Computed values

Compound, Space group, Case, Method, Remark, Result
InGaZnO4, P2/m, "W_In, Ga and Zn ordered in rows, charge +3, on the In site with 6 O at 2.15 to 2.21 Å, atom: O with 1 W at 1.87 Å, 1 Zn at 2.15 Å and 2 In at 2.30 to 2.48 Å, 1.9 Å from the defect", r²SCAN, -, ground-state Bader charge of O -1.18 e; defect-induced change in the Bader charge on oxygen 0.10 e
amorphous HfO2 surface bearing 6.7 OH groups per nm², -, "reaction O-H* + MoO2Cl2 → O-MoO2Cl* + HCl at a full inhibitor layer of ethanol (bound by EtOH + OH* → C2H5O* + H2O; 5.9 per nm²), A = 1.19 nm², P = 10 Pa", transition-state theory on HSE06-D3(BJ)//r²SCAN+rVV10, "not checked against measurements; a surface atom is drawn up, over an unknown barrier; from a constrained structure, not a true saddle; one patch of a glass that a learned potential made; the true top may be higher; with estimated vibrations", log10 of the rate constant from the adsorbed state in s⁻¹ at 400 °C 3.9
"a-SiO2 surface, OH coverage 4.1 nm⁻²", -, "etch step (*O)3Si(OH) + HF(g) + HF(g) → (*O)3SiF + HF(g) + H2O(g) (HF replacing OH, with a second HF as the proton's relay), initial Si site coordination: 4 O at 1.60/1.63/1.64/1.64 Å, A_cell = 1.45 nm²", transition-state theory on ωB97M-V//r²SCAN+rVV10 with a CCSD(T) cluster correction, "r2SCAN+rVV10 missed its lab check on barriers; one patch of a glass that a learned potential made; one site of one small amorphous model; the products lie above the transition state; the surface is metastable, as it has a lower form", log10(k/s⁻¹) from the adsorbed state at 25 °C -3.5; log10(k/s⁻¹) from the adsorbed state at 250 °C 2.8; log10(k/s⁻¹) from the adsorbed state at 600 °C 6.0
interstitial C at the asymmetric 33.6° grain boundary (-2 -13 5)/(-3 -3 2) (Σ33) in bcc Mo, -, "site ranked 8 of 76 from the most stable by a learned potential, 0.72 solute atoms per nm²", r²SCAN + Landauer transport, this method missed its lab check on pure metals' clean boundaries, solute-induced increase in specific grain boundary resistance 0 fΩ m²; ASR (area-specific resistance) 0.839 fΩ m²; 1 − T̄ for electrons incident from the (-2 -13 5) grain (T̄ = mean transmission probability) 50.8 %; 1 − T̄ for electrons incident from the (-3 -3 2) grain (T̄ = mean transmission probability) 50.1 %; G/A (Landauer) 0.6016 ×10¹⁵ S/m²
bare ruthenium(0001), -, "(1-ethyl-1,4-cyclohexadiene)(ethylbenzene)ruthenium adsorbed on a full inhibitor layer of 3-hexyne (bound by hexyne → C6H9* + ½ H2; 3.2 per nm²), in-plane cell area 1.57 nm²", optB88-vdW//r²SCAN+rVV10, not checked against measurements, "molecular adsorption energy, E(surface + molecule) − E(surface) − E(molecule) -0.96 eV"